Calculated properties

When rubidium trisulfide (Rb2S3) (space group No. 36) (under biaxial strain of +1% in the (100) plane) is calculated with GGA-PBE, the longest Rb–neighbour distance in the first coordination sphere is 3.888 Å and the out-of-plane strain ε⊥ for the (100) orientation is -0.670 %.

When RbCaBr2I (space group Pmma) (-2.4% uniaxial strain along [001]) is calculated with GGA-PBE, the longest Rb–neighbour distance in the first coordination sphere is 4.288 Å and the ⟨ε⊥⟩ is 0.765 %.

When RbKCu2O4 (space group Amm2) (-0.8% biaxial strain in the (001) plane) is calculated with GGA-PBEsol, the longest Rb–neighbour distance in the first coordination sphere is 2.863 Å and the out-of-plane strain ε⊥ for the (001) orientation is 0.618 %.

We ran GGA-PBEsol on RbNaH2O2 (space group No. 6) (-1% uniaxial strain parallel to [001]) and found that its longest Rb–neighbour distance in the first coordination sphere is 3.409 Å and its ⟨ε⊥⟩ is 0.099 %.

When rubidium tetrachlorocuprate (Rb2CuCl4) (space group No. 64) is calculated with GGA-PBEsol, the longest Rb–neighbour distance in the first coordination sphere is 3.503 Å.

We ran GGA-PBE on Tl5RbCl5Br (space group Pmmm) (-2.4% biaxial strain in the (001) plane) and found that its longest Rb–neighbour distance in the first coordination sphere is 3.346 Å and its out-of-plane strain ε⊥ for the (001) orientation is 2.367 %.

We ran GGA-PBEsol on RbMg4ScAs4 (space group No. 10) (under biaxial strain of +2% in the (001) plane) and found that its longest Rb–neighbour distance in the first coordination sphere is 3.722 Å and its out-of-plane strain ε⊥ for the (001) orientation is -1.325 %.

When RbFePBr (space group Cc) (+2% uniaxial strain along [001]) is calculated with GGA-PBEsol (remark: doubtful), the longest Rb–neighbour distance in the first coordination sphere is 3.884 Å and the ⟨ε⊥⟩ is -0.745 %.

We ran GGA-PBE on rubidium aluminate (RbAlO2) (space group No. 33) and found that its longest Rb–neighbour distance in the first coordination sphere is 3.179 Å.

When Cs3KRb2Cl3Br3 (space group Cmm2) is calculated with GGA-PBE, the longest Rb–neighbour distance in the first coordination sphere is 4.335 Å.

When RbFeTe2 (space group No. 15) (under biaxial strain of -1.5% in the (100) plane) is calculated with GGA-PBE, the longest Rb–neighbour distance in the first coordination sphere is 3.954 Å and the out-of-plane strain ε⊥ for the (100) orientation is 1.839 %.

We ran GGA-PBE on Rb2Sn2Cl3I3 (space group Pmmm) (at 0.5 GPa) and found that its longest Rb–neighbour distance in the first coordination sphere is 4.942 Å and its volume strain εV is -2.558 %.